Within DFT-PBE, Ni9Nb2Ta in P63mc is found to have a V/N of 12.4 A^3/atom.
Within Stillinger-Weber (force field), Hg2SSe in P3m1 is found to have an isotropic shear modulus μ (Hill approximation) of 21.27 GPa, an isotropic Young's modulus in the Voigt–Reuss–Hill (VRH) scheme of 57.00 GPa, a C11 of 89.71 GPa, a C12 of 46.83 GPa, a C13 of 42.10 GPa and a C33 of 93.48 GPa.
TiTaTe4 in P-3m1 was studied in rev-vdW-DF2, where its density of states N(E) averaged over approximately EF ± 0.2 eV equals 0.622 states/eV per atom.
Within rigid-ion Morse (force field), LiNbO3-type TiZnO3 (uniaxially strained by +1% along [1-100]) is found to have an energy difference ΔE with respect to the unstrained lattice of 0.878 meV/atom and a uniaxial stress σ (positive in tension) of 2.782 GPa.